First-principles data

Ag₂Al [Pnma] by GGA-PBEsol => density of states N(E) averaged over approximately EF ± 0.4 eV 0.253 states/eV per atom
SrMoF₆ [R3̄m] by MS-B86bl (remark: doubtful: it includes the strain energy of another functional's geometry) => heat of formation -2.8 eV atom⁻¹